Calculated properties

- ordered Mg0.4Cd0.6S0.2Te0.8 (Imm2, no. 44), (100) slab, 9.0 Å slab: PBEsol+D3(BJ) theoretical band gap 2.1 eV
- MnAlSi (P4/nmm, no. 129), (001) slab, 17.1 Å slab: DFT-r2SCAN theoretical band gap 0.0 eV